DFT results

EAM (force field) predicts that CuMoTi (space group P4/nmm, tetragonal) (ε_biax = +0.75% in the (100) plane) has a strain energy of 1.054 meV per atom and an average in-plane stress (tensile positive) of 1.437 GPa.
vdW-DF-cx gives Zn3MgO4 (space group Cmmm, orthorhombic) (-2.4% strain applied along the [100] axis) a strain energy of 3.733 meV per atom and a uniaxial stress σ (positive in tension) of -5.737 GPa.
r2SCAN+D3(BJ) gives Ag2ZrCl6 (space group R-3) (-1% biaxial strain in the (0001) plane) a strain energy of 0.573 meV per atom and an average in-plane stress (tensile positive) of -0.384 GPa.
r²SCAN gives AlInN2 (space group P3m1, trigonal) (ε_biax = -0.5% in the (11-20) plane) a strain energy of 0.756 meV per atom and an average in-plane stress (tensile positive) of -1.673 GPa.
r²SCAN gives Y6MoO12 (space group R-3) (+1.5% shear strain between [11-20] and [1-100]) a strain energy of 0.577 meV per atom and a shear stress τ of 0.916 GPa.
MACE-MPA-0 (machine-learned potential) gives MoSi2-type AlCr2 (ε_biax = -0.8% in the (110) plane) a strain energy of 1.646 meV per atom and an average in-plane stress (tensile positive) of -2.595 GPa.
PET-OMAD-S (machine-learned potential) predicts that CrB-type YGe (ε_biax = -1.6% in the (001) plane) has a strain energy of 5.589 meV per atom and an average in-plane stress (tensile positive) of -2.561 GPa.
r²SCAN gives Al3NPAs (space group Imm2, orthorhombic) (ε_biax = -1% in the (001) plane) a strain energy of 1.783 meV per atom and an average in-plane stress (tensile positive) of -1.679 GPa.
PET-MAD-S 1.6 (machine-learned potential) predicts that CdZnTe2 (space group R3m) (+2.25% shear strain between [1-100] and [0001]) has a strain energy of 0.706 meV per atom and a shear stress τ of 0.322 GPa.
GGA-PBEsol gives hexagonal gallium nitride (+3% (11-20) biaxial strain, out-of-plane dimension fixed) a strain energy of 27.33 meV per atom and an average in-plane stress (tensile positive) of 12.06 GPa.
LDA predicts that SiGe3O8 (space group P-4, tetragonal) (ε_biax = +2.4% in the (001) plane) has a strain energy of 1.331 meV per atom and an average in-plane stress (tensile positive) of 0.603 GPa.
SevenNet-0 (machine-learned potential) predicts that CoMnZrGe (space group F-43m, cubic) (ε_biax = +1.5% in the (001) plane) has a strain energy of 0.029 meV per atom and an average in-plane stress (tensile positive) of 0.153 GPa.
PET-MAD-S 1.6 (machine-learned potential) gives LaLu3N2Se2F2 (space group Cm) (+0.5% biaxial strain in the (010) plane) a strain energy of 0.420 meV per atom and an average in-plane stress (tensile positive) of 0.708 GPa.
GFN1-xTB (tight binding) predicts that AlGa5N6 (space group Cmmm, orthorhombic) (ε_biax = +2% in the (001) plane) has a strain energy of 6.132 meV per atom and an average in-plane stress (tensile positive) of 4.152 GPa.
r²SCAN predicts that Cd2Hg3Te5 (space group R3m) (-2% biaxial strain in the (0001) plane) has a strain energy of 6.549 meV per atom and an average in-plane stress (tensile positive) of -1.505 GPa.
GGA-PBEsol gives IrPtSn4 (space group P4/mmm) (+1.6% biaxial strain in the (001) plane, other dimensions held) a strain energy of 8.864 meV per atom and an average in-plane stress (tensile positive) of 3.964 GPa.
r2SCAN+rVV10 gives PbZnAg2S4 (space group I-4, tetragonal) (ε_biax = -1.5% in the (001) plane) a strain energy of 1.492 meV per atom and an average in-plane stress (tensile positive) of -0.691 GPa.
BEEF-vdW predicts that 2H-molybdenum ditelluride (space group P63/mmc, hexagonal) (-3% (0001) biaxial strain, out-of-plane dimension fixed) has a strain energy of 22.89 meV per atom and an average in-plane stress (tensile positive) of -4.722 GPa.
GGA-PBEsol gives hexagonal zinc telluride (space group P63mc, hexagonal) (ε_biax = +1.2% in the (10-10) plane) a strain energy of 2.338 meV per atom and an average in-plane stress (tensile positive) of 1.101 GPa.
MACE-MPA-0 (machine-learned potential) gives Be2PN3 (space group Cmc21) (+0.75% uniaxial strain along [001]) a strain energy of 0.728 meV per atom and a uniaxial stress σ (positive in tension) of 3.924 GPa.
GGA-PBEsol predicts that CdThNAs (space group R-3m, rhombohedral) (-1.5% strain applied along the [11-20] axis) has a strain energy of 1.831 meV per atom and a uniaxial stress σ (positive in tension) of -1.927 GPa.
Stillinger-Weber (force field) predicts that Cd5S3Se2 (space group I-4m2, tetragonal) (+2% strain applied along the [001] axis) has a strain energy of 2.511 meV per atom and a uniaxial stress σ (positive in tension) of 1.558 GPa.
r2SCAN+SOC gives TlK2CsCl4 (space group P2/m, monoclinic) (ε_biax = +0.8% in the (001) plane) a strain energy of 0.274 meV per atom and an average in-plane stress (tensile positive) of 0.158 GPa.
r²SCAN gives PbCdSn2Se4 (space group P2/m) (-0.8% biaxial strain in the (001) plane) a strain energy of 0.828 meV per atom and an average in-plane stress (tensile positive) of -0.622 GPa.